compound & space group & system & method & computed bandgap [eV] \\
\hline
Na3H2I & - & (100) film, about 9 Å thick (on the ordered crystal's own axes), with Ag for the outermost Na & HSE06 & 3.05 \\
Zn4Si3GeO12 & P-1, #2 & - & Hartree-Fock & 15.02 \\